compound & symmetry & method & result \\
\hline
Mg4B2S6O25 & P-3 & DFT-r2SCAN & nearest neighbours (B–O) 1.35 Å; nearest neighbours (S–O) 1.45 Å; nearest neighbours (Mg–O) 2.00 Å \\
CsBaSbF$_{6}$ & P3, no. 143 & DFT-r2SCAN & nearest neighbours (Sb–F) 2.04 Å; nearest neighbours (Ba–F) 2.67 Å; nearest neighbours (Cs–F) 2.87 Å \\
FrAgCl2 & Cmcm & r²SCAN+rVV10 & nearest neighbours (Ag–Cl) 2.51 Å; nearest neighbours (Fr–Cl) 3.54 Å \\
La$_{6}$Pt$_{13}$Ga$_{4}$ & Im-3m, no. 229 & DFT-r2SCAN & nearest neighbours (Pt–Ga) 2.61 Å; nearest neighbours (La–Pt) 2.94 Å \\
Bi$_{3}$ScSe$_{6}$ & P2$_{1}$/m, no. 11 & r²SCAN+rVV10 & nearest neighbours (Bi–Se) 2.75 Å; nearest neighbours (Sc–Se) 2.79 Å \\
CePuP$_{2}$ & R-3m, no. 166 & DFT-r2SCAN & nearest neighbours (Pu–P) 2.88 Å; nearest neighbours (Ce–P) 2.92 Å \\
K$_{2}$HgThI$_{6}$ & R3, no. 146 & r²SCAN+rVV10 & nearest neighbours (Th–I) 3.07 Å; nearest neighbours (K–I) 3.44 Å; nearest neighbours (K–Hg) 3.75 Å \\
Ti$_{4}$MnIr & P4/mmm, no. 123 & DFT-r2SCAN & nearest neighbours (Ti–Mn) 2.61 Å; nearest neighbours (Ti–Ir) 2.68 Å \\
Y$_{2}$ON & R-3m, no. 166 & DFT-r2SCAN & nearest neighbours (Y–N) 2.39 Å; nearest neighbours (Y–O) 2.45 Å \\
Ni$_{5}$Si & Cmmm, no. 65 & DFT-r2SCAN & nearest neighbours (Ni–Ni) 2.42 Å; nearest neighbours (Ni–Si) 2.42 Å \\
FrMnGaF$_{6}$ & Imma, no. 74 & r²SCAN+U & nearest neighbours (Ga–F) 1.87 Å; nearest neighbours (Mn–F) 2.07 Å; nearest neighbours (Fr–F) 3.12 Å \\
Zr$_{2}$RhAs & Amm2, no. 38 & DFT-r2SCAN & nearest neighbours (Rh–As) 2.64 Å; nearest neighbours (Zr–Rh) 2.76 Å \\